Simulation summary

Sr12Nd4O15 [No. 229] was studied in r2SCAN, where its reflectance difference between polarizations at 555 nm equals 0 points.

Cs6InO3 [No. 12] (wavelength: 555, thickness: 200) was studied in r2SCAN+rVV10, where its reflectance difference between polarizations at 555 nm equals 2 points.

Within r2SCAN, ZrAl3C3 [No. 194] is found to have a reflectance difference between polarizations at 555 nm of 11 points.

K2MgSb [No. 129] was studied in r2SCAN, where its reflectance difference between polarizations at 555 nm equals 1 points.

Within r2SCAN, ordered AgW0.5Mo0.5O3 [No. 225] is found to have a reflectance difference between polarizations at 555 nm of 0 points.

NaMo3Te3 [No. 176] was studied in r2SCAN, where its reflectance difference between polarizations at 555 nm equals 15 points.

AlTi4Si2N8 [No. 160] (wavelength: 555, thickness: 200) was studied in PBEsol, where its reflectance difference between polarizations at 555 nm equals 5 points.

Tm5Mg2S8 [No. 139] was studied in r2SCAN, where its reflectance difference between polarizations at 555 nm equals 4 points.

Within r2SCAN, Sr3FeVReO9 [P-3m1] is found to have a reflectance difference between polarizations at 555 nm of 4 points.

RbNaMgSb [P4/nmm] was studied in r2SCAN, where its reflectance difference between polarizations at 555 nm equals 15 points.

Cs4K3GaAs2 [No. 12] (wavelength: 555, thickness: 200) was studied in r2SCAN, where its reflectance difference between polarizations at 555 nm equals 9 points.

Within r2SCAN, CaNd3Te4 [No. 139] is found to have a reflectance difference between polarizations at 555 nm of 0 points.

Within r2SCAN, Ga4ON3 [No. 215] is found to have a reflectance difference between polarizations at 555 nm of 0 points.

Within r2SCAN, Ti4Si2N7 [P-3m1] is found to have a reflectance difference between polarizations at 555 nm of 1 points.

Ge4Mo3N9 [P63/mmc] was studied in r2SCAN, where its reflectance difference between polarizations at 555 nm equals 12 points.

Y3N2S [No. 164] (wavelength: 555, thickness: 200) was studied in PBEsol, where its reflectance difference between polarizations at 555 nm equals 3 points.

BiSb4S8 [No. 216] was studied in r2SCAN+rVV10, where its reflectance difference between polarizations at 555 nm equals 0 points.

Within r2SCAN, Zr5N6 [No. 12] is found to have a reflectance difference between polarizations at 555 nm of 6 points.

Ba4PbBi2SnO12 [No. 148] was studied in r2SCAN, where its reflectance difference between polarizations at 555 nm equals 3 points.

Within r2SCAN+rVV10, La3Mg2N4 [R-3m] is found to have a reflectance difference between polarizations at 555 nm of 2 points.

Ca2Y4Te5Cl2 [No. 166] was studied in r2SCAN+rVV10, where its reflectance difference between polarizations at 555 nm equals 17 points.

LiZrSe2 [No. 141] (wavelength: 555, thickness: 200) was studied in PBEsol, where its reflectance difference between polarizations at 555 nm equals 0 points.

CsLiCu2Se3 [No. 131] was studied in r2SCAN, where its reflectance difference between polarizations at 555 nm equals 2 points.

Cu7SnS8 [F-43m] was studied in r2SCAN, where its reflectance difference between polarizations at 555 nm equals 0 points.

ordered MgHf0.5Zr1.5N3 [No. 12] (wavelength: 555, thickness: 200) was studied in PBEsol, where its reflectance difference between polarizations at 555 nm equals 2 points.

Within r2SCAN, Sr8MnGe [No. 129] (wavelength: 555, thickness: 10) is found to have a reflectance difference between polarizations at 555 nm of 4 points.

Within r2SCAN, CsNa2As4 [No. 123] is found to have a reflectance difference between polarizations at 555 nm of 79 points.

Within r2SCAN, Cs2NaCu5Se6 [No. 115] is found to have a reflectance difference between polarizations at 555 nm of 2 points.

ordered Sr0.5Ca0.5NiH3 [No. 225] was studied in r2SCAN, where its reflectance difference between polarizations at 555 nm equals 0 points.

Cs2GaO2 [No. 72] (wavelength: 555, thickness: 200) was studied in r2SCAN, where its reflectance difference between polarizations at 555 nm equals 2 points.

CsBaBi2O6 [Fm-3m] was studied in r2SCAN+rVV10, where its reflectance difference between polarizations at 555 nm equals 0 points.

MgZr2N3 [No. 12] was studied in r2SCAN, where its reflectance difference between polarizations at 555 nm equals 3 points.